{"compound": "yttrium uranium plutonium oxide (Y₂UPuO₈)", "space_group": "Pmmm", "method": "r2SCAN+U", "average volume per atom [Å³ per atom]": 12.7}